Simulation summary

PET-MAD-S 1.6 (machine-learned potential) predicts that NbWC (space group P3m1) (remark: without LO-TO splitting) has a maximum zone-center phonon frequency (no LO-TO splitting) of 623 cm⁻¹.